DFT results

gaseous W(CO)5(N2) (name: pentacarbonyl(dinitrogen)tungsten) was studied in ωB97X-D3(BJ), where its ∠(C–W–N)_max equals 180 °.
Within ωB97X-D3(BJ), gaseous W(CO)3(N2)⁻ (doublet, anion of: tricarbonyl(dinitrogen)tungsten) is found to have a ∠(C–W–N)_max of 147 °.